Crystal & Space group & Case & Method & Remark & Result & expt. \\
\hline
ReZrSe$_{3}$Te & P3m1 & at p = 4 GPa & LDA+SOC & - & DOS within ~0.2 eV of E$_{F}$ 0.690 states/eV per atom & - \\
BaSrLa₂Se₆ & Cm & - & DFT-PBEsol & - & lowest zone-center optical phonon frequency (negative if imaginary) 40.90 cm^-1; direction-averaged optical dielectric constant 6.388; directionally averaged long-wavelength refractive index 2.527 & - \\
stannite SnCdAg$_{2}$Se$_{4}$ & - & - & optB86b-vdW & - & formation energy per atom -0.27 eV atom⁻¹ & SnCdAg2Se4 (orthorhombic, Cmc21): formation enthalpy -300.8 kJ/mol, or -0.3897 eV/atom (298 K, EMF) \\
TiAuZnGa & Pmmm & - & DFT (r2SCAN) & - & lowest zone-center optical phonon frequency (negative if imaginary) 91.29 cm^-1 & - \\
Ag2Zn & I4/mmm & +1.2% biaxial strain in the (100) plane & MACE-MPA-0 (machine-learned potential) & doubtful: it relaxed to a cell whose proportions differ from the given one's by over 8%; without LO-TO splitting & ω$_{max}$(Γ) 146 cm^-1 & - \\
Ca$_{3}$PIBr$_{2}$ & P4/mmm & - & hybrid DFT (HSE06) & - & bulk elastic modulus 36 GPa & - \\
Co$_{5}$NbTi$_{4}$ & P4/mmm & at p = 4.5 GPa & r2SCAN+rVV10 & - & cell volume per atom 13.1 Å³ per atom & - \\
GaAgCsFrF$_{6}$ & F-43m & - & DFT (LDA) & doubtful: it includes the strain energy of another functional's geometry & mixing enthalpy with respect to Fm-3m Fr$_{2}$AgGaF$_{6}$ and Fm-3m Cs$_{2}$AgGaF$_{6}$ 0.796 meV per atom & - \\
Cu$_{3}$As$_{2}$O$_{8}$ & P-1 & - & MACE-MPA-0 (machine-learned potential) & not the ground state & lowest zone-center optical phonon frequency (negative if imaginary) 79.05 cm^-1 & - \\
manganese ditelluride & P-3m1 & fixed VTe$_{2}$ cell & r2SCAN+rVV10 & - & lowest zone-center optical phonon frequency (negative if imaginary) 87.36 cm^-1 & - \\
CdNa$_{2}$GeSe$_{4}$ & I-42m & - & DFT-PBEsol & - & electron band mass 0.37 m_e & - \\
CsInI₂ & C2/c, monoclinic & - & DFT-PBEsol & - & cell volume per atom 48.7 Å³ per atom & - \\